{"compound": "gamma-InSe", "space_group": "R3m", "system": "Ir substituting for In (site 2 of 2), 1 in 14", "method": "r2SCAN", "total magnetic moment per cell [μB]": 2, "maximum atom-resolved spin moment [μB]": 1.079}
{"compound": "Rb2Cd2OSe2", "space_group": "C2/m", "system": "neutral Cd vacancy, 28-atom cell", "method": "r2SCAN", "remark": "doubtful: the moment doesn't fit the electron count, so bands are partly filled on this k-mesh", "total magnetic moment per cell [μB]": 1.328, "maximum atom-resolved spin moment [μB]": 0.780}
{"compound": "Sr2LuBiO6", "space_group": "C2/m", "system": "Cd substituting for Lu, 1 in 4", "method": "optPBE-vdW", "remark": "doubtful: the moment doesn't fit the electron count, so bands are partly filled on this k-mesh", "total magnetic moment per cell [μB]": 0.772, "maximum atom-resolved spin moment [μB]": 0.076}
{"compound": "CsCOF3", "space_group": "P21/c", "system": "neutral F vacancy (4-fold site), 24-atom cell", "method": "v2-sregTM", "total magnetic moment per cell [μB]": 1, "maximum atom-resolved spin moment [μB]": 0.303}
{"compound": "zirconium orthosilicate (ZrSiO4)", "space_group": "I4_1/amd", "system": "Zr-site vanadium, 1 in every 8 substituted", "method": "rVV10+U", "total magnetic moment per cell [μB]": 0.999, "maximum atom-resolved spin moment [μB]": 1.046}
{"compound": "pseudo-hollandite TlCr5S8", "system": "neutral vacancy on the S sublattice (V_{S}) (site 1 of 4), 28-atom supercell", "method": "r2SCAN", "remark": "not the ground state", "total magnetic moment per cell [μB]": 32, "maximum atom-resolved spin moment [μB]": 3.216}
{"compound": "hexagonal perovskite Ba5Nb4O15", "system": "Nb-site Ir (Ir_{Nb}) (6-fold site), 1 in every 4 substituted", "method": "PBEsol", "total magnetic moment per cell [μB]": 2, "maximum atom-resolved spin moment [μB]": 0.851}
{"compound": "La3TiAl2O9", "space_group": "Cmmm", "system": "neutral vacancy on the O sublattice (V_{O}) (site 2 of 4), 30-atom supercell", "method": "r2SCAN", "total magnetic moment per cell [μB]": 2, "maximum atom-resolved spin moment [μB]": 0.618}